First-principles data

Al2CuRh3 (space group P4/mmm), neutral copper-on-rhodium antisite (Cu_{Rh}) (8-fold site), 24 atoms/cell by SCAN => D(E) averaged from about 0.4 eV below to about 0.4 eV above EF 0.413 states/eV per atom